Q: What does r2SCAN with semicore states give for an In atom (bonded to 5 O at 2.08 to 2.23 Å) in amorphous In-Zn oxide (In:Zn = 2:1) (defect-free, quenched sample 8) (remark: such values missed their lab check, which had only other elements; a learned potential made the glass)?
A: The ¹¹⁵In C_Q is -168 MHz.

Q: What does LAK on r2SCAN geometries give for an In atom (bonded to 6 O at 2.12 to 2.34 Å) in amorphous In-Ga-O with In:Ga = 2:1 (defect-free, melt-quenched sample 8) (remark: such values missed their lab check, which had only other elements; a learned potential made the glass)?
A: The ¹¹⁵In C_Q is -216 MHz.

Task: estimate the r²SCAN result for an In atom (bonded to 5 O; 2.97 Å from the defect) at interstitial H (charge -1; as a hydroxyl; nearest metals In at 2.4 Å, In at 2.5 Å, In at 2.7 Å, In at 2.9 Å and In at 2.9 Å) in am-In2O3 (remark: such values missed their lab check, which had only other elements; a learned potential made the glass; it may ionize in a larger cell; metals trap two of the electrons, and in HSE06 such forms are almost never as stable as charge +1; includes a lasting rearrangement of the glass).
Answer: ¹¹⁵In C_Q 218 MHz and asymmetry parameter η of the electric field gradient tensor 0.29

Task: estimate the LAK on r2SCAN geometries result for an In atom (bonded to 5 O; 3.18 Å from the defect) at an O vacancy with two H 2.1 and 4.1 Å away (charge +2; as one H on metal and a hydroxyl; the missing O was bonded to 1 In and 2 Ga; the metals nearest to the vacant site are Ga at 2.4 Å, In at 2.5 Å, Ga at 2.6 Å, In at 3.2 Å and In at 3.3 Å) in a-InGaZnO (In:Ga:Zn = 3:2:1) (remark: such values missed their lab check, which had only other elements; a learned potential made the glass).
Answer: ¹¹⁵In C_Q 111 MHz

Q: What does HSE06 on r2SCAN geometries give for an In atom (bonded to 4 O; 3.67 Å from the defect) at an O vacancy (charge 0; the missing O was bonded to 3 In and 1 Ga; nearest metals In at 1.7 Å, In at 2.0 Å, Ga at 2.4 Å, In at 2.7 Å and In at 3.6 Å) in amorphous In-Ga oxide (In:Ga = 3:1) (remark: such values missed their lab check, which had only other elements; a learned potential made the glass)?
A: The ¹¹⁵In C_Q is 210 MHz.

Task: estimate the HSE06 on r2SCAN geometries result for an In atom (bonded to 6 O; to 5 O without the defect; 3.71 Å from the defect) at interstitial H (charge -1; as a hydroxyl; nearest metals Ga at 2.1 Å, Ga at 2.3 Å, In at 2.4 Å, Zn at 2.7 Å and Zn at 3.2 Å) in a-InGaZnO (In:Ga:Zn = 2:3:1) (remark: such values missed their lab check, which had only other elements; a learned potential made the glass; the structure isn't a minimum in HSE06; metals trap two of the electrons, and in HSE06 such forms are almost never as stable as charge +1; the sign means little, as η is near 1).
Answer: ¹¹⁵In C_Q -243 MHz

Q: What does HSE06 on r2SCAN geometries give for an In atom (bonded to 6 O; 2.81 Å from the defect) at interstitial H (charge +1; as a hydroxyl; nearest metals Zn at 2.4 Å, In at 2.6 Å, Zn at 2.7 Å, In at 2.7 Å and In at 2.8 Å) in amorphous In-Zn oxide (In:Zn = 5:1) (remark: such values missed their lab check, which had only other elements; a learned potential made the glass)?
A: The ¹¹⁵In C_Q is -251 MHz.